formula; case; theory; remark; infrared intensity (per cell, field normal to the surface) [km/mol]
otherwise H-terminated Si(001)-2×1; band of the antisymmetric Si-H stretch of SiH3 bonded to Ge (2 modes per cell) at the reacting site after the step SiH4(g) → SiH3* + H* (at the two atoms of one dimer (bare Si and bare Ge)), cell area 2.4 nm²; r2SCAN+rVV10; "not checked against measurements; this method's intensities are noisy on Si and Ge, and weak ones by twofold or more; the product may have lower forms"; 12
low-cristobalite SiO2(101) (single-silanol coverage: 4.9 nm⁻²); "band of the Si-O stretch of O bonded to Hf and Si (mixed with the motion of the slab's own bonds; one mode per cell) at the reacting site after the step O-H* + Hf(MeCp)2Me(OMe) → O-Hf(MeCp)2(OMe)* + CH4, cell area 1.6 nm²"; r2SCAN+rVV10; "not checked against measurements; the product may have lower forms"; 210